diamond cubic Si (Fd-3m), substitutional gold complexed with an interstitial oxygen atom (Au_Si–O_i), M_tot = 1 μ_B at q = 0, M_tot = 0 μ_B at q = -1 / r²SCAN + one-dimensional multiphonon theory with HSE06 coupling (remark: other routes probably dominate; such values missed their lab check badly, and real capture can be far faster) / direct nonradiative multiphonon electron capture cross section at T = 300 K, initial charge state 0 7e-17 cm²
4H-CSi (P63mc), native carbon interstitial complexed with an interstitial hydrogen atom (C_i–H_i), spin state with total moment 1 μB for defect charge 0 and 0 μB for defect charge -1, metastable form of the defect at charge -1 / r²SCAN + one-dimensional multiphonon theory with HSE06 coupling (remark: such values missed their lab check badly, and real capture can be far faster) / direct nonradiative multiphonon electron capture cross section at T = 300 K, initial charge state 0 6.5e-16 cm²